| compound | case | method | remark | log10 of the net rate per site in s⁻¹ at 150 °C, for this reaction in the absence of competing ones | log10 of the net rate per site in s⁻¹ at 250 °C, for this reaction in the absence of competing ones | log10 of the net rate per site in s⁻¹ at 350 °C, for this reaction in the absence of competing ones |
|---|---|---|---|---|---|---|
| a-SiO2 with a surface OH coverage of 4.1 per nm² | reaction O-H* + Hf(NMe2)4 → O-Hf(NMe2)3* + HNMe2 (Hf(NMe2)4 = tetrakis(dimethylamido)hafnium) at a full inhibitor layer of butyl(dimethylamino)dimethylsilane (bound by SiMe2(nBu)(NMe2) + H* → SiC6H15* + C2H7N; 2.1 per nm²), less one molecule per cell,, supercell area 1.45 nm², p_gas = 10 Pa | transition-state theory on HSE06-D3(BJ)//r2SCAN+rVV10 | not checked against measurements; from a constrained structure, not a true saddle; one patch of a glass that a learned potential made; the slab has a lower form; with estimated vibrations | 4.1 | 3.6 | 2.3 |